Calculated properties

gaseous Ti(OH)4, name: tetrahydroxotitanium; G0W0@ωB97X-D3(BJ)//ωB97X-D3(BJ) (remark: not checked against measurements); ionization energy of occupied level 1, counted from the highest, degenerate levels grouped: 11.6 eV; ionization energy of occupied level 2, counted from the highest, degenerate levels grouped: 12.3 eV; ionization energy of occupied level 3, counted from the highest, degenerate levels grouped: 12.7 eV; ionization energy of occupied level 4, counted from the highest, degenerate levels grouped: 13.0 eV; ionization energy of occupied level 5, counted from the highest, degenerate levels grouped: 16.7 eV; ionization energy of occupied level 6, counted from the highest, degenerate levels grouped: 30.3 eV
4H-SiC, substitutional Mg impurity at the Si site, 4H polytype, charge +1, C3v symmetry, local vibrational mode: the 3rd highest of 3, mostly of atoms other than the defect's Mg, in a phonon gap; HSE06 at r2SCAN's lattice (remark: its lab check passed, but had no case like this); harmonic vibrational frequency: 645 cm^-1